First-principles data

La2AgAu3Si4 [C222] | PET-OMat-S (machine-learned potential) | modulus of rigidity (Hill average): 51.37 GPa | Young's modulus (Voigt–Reuss–Hill average): 132.4 GPa | highest zone-center phonon frequency of the computed cell: 403.9 cm-1 | mixing energy relative to LaAg2Si2 and LaAu2Si2 in the I4/mmm structure: -5.700 meV/atom | Poisson's ratio (Hill): 0.289 | v_L (polycrystal): 4.352 km s⁻¹
monoclinic Ga2 S2 Se1 [Cc] | HSE06 | min. optical phonon freq. at Γ (imag. as negative): 65.01 cm-1
tetragonal Al1 Mg4 Sn1 [P4/mmm] | PET-OMAD-S (machine-learned potential) | volume: 25 A^3/atom
tetragonal Al2 Ru4 Ta1 Ti1 [P4/mmm] | WC | density of states within about 0.2 eV of the Fermi energy: 0.630 states/eV per atom
trigonal Ba1 O6 Pb1 S1 [P312] | WC (remark: without LO-TO splitting) | highest Γ-point phonon frequency: 674 cm-1
trigonal Al1 As4 In3 [P3m1], biaxial ε_∥ = +1.5%, (0001) plane | PET-OMAD-S (machine-learned potential) (remark: without LO-TO splitting) | highest Γ-point phonon frequency: 334 cm-1
Li2PbGeTe2SSe [Cm] | optPBE-vdW | calculated energy gap: 1.1 eV
trigonal Al2 Ga3 Lu1 [P-3m1] | PBEsol | calculated energy gap: 0.0 eV
orthorhombic B4 Rh2 Ta1 [Immm] | PET-OMat-S (machine-learned potential) | modulus of rigidity (Hill average): 137.2 GPa | Young's modulus (Voigt–Reuss–Hill average): 355.6 GPa | Poisson's ratio (Hill): 0.296 | v_L (polycrystal): 6.672 km s⁻¹ | isotropic aggregate V_S: 3.593 km s⁻¹ | Debye temperature Θ_D from the average sound velocity: 561.9 K
tetragonal O4 Sb1 Sc1 [I4_1/a] | HSE06 (remark: without LO-TO splitting) | highest Γ-point phonon frequency: 769 cm-1
rhombohedral Al2 N1 P1 [R3m], biaxial ε_∥ = -4.5%, (0001) plane | r2SCAN (remark: without LO-TO splitting) | highest Γ-point phonon frequency: 669 cm-1
cubic Fe2 La1 [Fd-3m] | mTASK | magnetic moment: 1.4 μB/atom